Simulation summary

* CsLuO2 in R-3m: MACE-MPA-0 (machine-learned potential) K_0 89 GPa
* Bi2ClS4Y in C2/m: PET-OMAD-S (machine-learned potential) K_0 52 GPa
* Al2Ir2MnNiTi2 in P-4m2: DFT-r2SCAN K_0 220 GPa
* GeRu3 in P63/mmc: MACE-MPA-0 (machine-learned potential) K_0 273 GPa